Computed values

α-cristobalite SiO2(101) with 4.9 single silanols per nm², band of the antisymmetric deformation of CH3 bonded to Si (6 modes per cell) at the reacting site before the step O-SiMe3* + MoO2Cl2 → O-MoO2Cl* + SiMe3Cl (earlier: SiMe3(NMe2) binds at O-H and loses NMe2 as HNMe2), 1.6 nm² cell / PBEsol (remark: such values missed their lab check in r2SCAN+rVV10) / intensity-weighted harmonic frequency ΣI_iω_i/ΣI_i 1388 cm-1